- CuAu-ordered Ga2PAs (#115), neutral As-on-Ga antisite defect, pure-element reservoirs, 32-atom supercell: PW91 (remark: doubtful: it includes the strain energy of another functional's geometry) formation energy 2.46 eV
- orthorhombic tungsten molybdenum silicide (W3MoSi8) (#65), neutral W-site vacancy (site 2 of 2), pure-element reservoirs, 36-atom supercell: r2SCAN formation energy 3.42 eV
- GaNb4Se8 (F-43m), neutral Ga interstitial, 26-atom cell, from the pure elements: RPBE (remark: doubtful: it includes the strain energy of another functional's geometry) formation energy 2.06 eV
- monoclinic SiGe5N8 (#6), neutral Si-on-Ge antisite defect (site 1 of 5), pure-element reservoirs, 42-atom supercell: optB86b-vdW (remark: doubtful: it includes the strain energy of another functional's geometry) formation energy -2.57 eV
- orthorhombic cobalt nickel silicide (CoNiSi4) (#59), neutral Co-site vacancy, pure-element reservoirs, 24-atom supercell: MACE-MPA-0 (machine-learned potential) formation energy 2.77 eV
- trigonal indium gallium selenide (In3GaSe4) (#156), neutral In-site vacancy (site 2 of 3), pure-element reservoirs, 32-atom supercell: rev-vdW-DF2 (remark: doubtful) formation energy 2.17 eV
- Si (silicon), neutral Si vacancy, pure-element reservoirs, 54-atom supercell: modified Tersoff (force field) formation energy 2.82 eV [experiment: Si (Fd-3m): vacancy formation energy 3.6 eV (EPR)]
- akimotoite (magnesium metasilicate), neutral O-site vacancy, pure-element reservoirs, 40-atom supercell: PBE+D3 (remark: doubtful: it includes the strain energy of another functional's geometry) formation energy 6.44 eV
- HfZr2CN2 (P3m1), neutral N vacancy (next to 6 Zr), 24-atom cell, from the pure elements: r2SCAN formation energy 3.61 eV
- Mg6ZnS7 (R-3m), neutral S-on-Mg antisite (site 3 of 3), 42-atom cell, from the pure elements: r²SCAN+D3(BJ) (remark: doubtful: it includes the strain energy of another functional's geometry) formation energy 6.16 eV
- tetragonal lithium silver oxide (LiAgO) (#111), neutral O-site vacancy (next to 2 Ag and 2 Li), pure-element reservoirs, 24-atom supercell: r2SCAN (remark: doubtful: it includes the strain energy of another functional's geometry) formation energy 2.89 eV
- orthorhombic Hf3Ti3N4O6 (#38), neutral Hf-on-Ti antisite defect (next to 2 N and 4 O), pure-element reservoirs, 48-atom supercell: SevenNet-0 (machine-learned potential) formation energy -1.05 eV
- trigonal Mo4SeTe7 (#156), neutral Mo-on-Te antisite defect (site 5 of 7), pure-element reservoirs, 36-atom supercell: SevenNet-0 (machine-learned potential) (remark: doubtful: it includes the strain energy of another functional's geometry) formation energy 2.43 eV
- β-Ge3N4 (P63/m), neutral N interstitial, 28-atom cell, Ge-rich: PBE (remark: doubtful: it includes the strain energy of another functional's geometry) formation energy 4.59 eV
- orthorhombic zirconium titanium niobium nitride (ZrTiNbN3) (#44), neutral Zr-on-Ti antisite defect, pure-element reservoirs, 30-atom supercell: MACE-MPA-0 (machine-learned potential) formation energy -0.01 eV
- Ta4Zn5 (I4/mmm), neutral Ta vacancy, 27-atom cell, Ta-rich: PET-OMat-S (machine-learned potential) formation energy 2.21 eV
- MoVS3Se (P3m1), neutral Se vacancy, 24-atom cell, from the pure elements: PBE+D3(BJ) formation energy 2.77 eV
- rhombohedral hafnium titanium nitride (HfTi4N5) (#166), neutral N-site vacancy (site 2 of 3), pure-element reservoirs, 40-atom supercell: MACE-MPA-0 (machine-learned potential) formation energy 3.02 eV
- monoclinic indium aluminum arsenide (In2Al3As5) (#8), neutral In-site vacancy (site 2 of 2), pure-element reservoirs, 30-atom supercell: LDA (remark: doubtful: it includes the strain energy of another functional's geometry) formation energy 3.36 eV
- rhombohedral sodium lithium niobium oxide (NaLiNb2O6) (#146), neutral Li-site vacancy, pure-element reservoirs, 40-atom supercell: r2SCAN formation energy 5.43 eV
- TiN (I4/mmm), neutral Ti vacancy, under +3% of biaxial strain in the (001) plane, 32-atom cell, Ti-rich: LDA (remark: doubtful: it includes the strain energy of another functional's geometry) formation energy 4.72 eV
- L12 Fe3Pd (Pm-3m), neutral Pd vacancy, 32-atom cell, Pd-rich: PBE formation energy 2.26 eV
- In2Ga5P7 (Imm2), neutral In vacancy, 28-atom cell, from the pure elements: SevenNet-l3i5 (machine-learned potential) formation energy 2.80 eV
- orthorhombic Si6C5Ge (#25), neutral C-site vacancy (site 3 of 3), pure-element reservoirs, 48-atom supercell: PBEsol formation energy 3.42 eV